DFT results

Zr5Tc4 (I-43m, No. 217) | DFT (r2SCAN) | net magnetization: 0.00 μB per atom
Cs16Ag7Bi8GaCl48 (Fm-3m, No. 225) | HSEsol | net magnetization: 0.00 μB per atom
Pd2WTe6 (P-31m) | rev-vdW-DF2 (remark: the magnetic order is undecided) | net magnetization: 0.10 μB per atom
Ca5Pb2O8 (Immm, No. 71) | hybrid DFT (HSE06) | net magnetization: 0.00 μB per atom